Calculated properties

crystal	symmetry	system	method	remark	result
NbAsP	#10	superlattice, 1/1 stacking	rVV10	doubtful: it includes the strain energy of another functional's geometry	formation energy -0.50 eV/atom
AuAgPt6	#123	superlattice, 3/3 stacking	DFT (r2SCAN)	-	density of states within about 0.4 eV of the Fermi level 0.927 states/eV per atom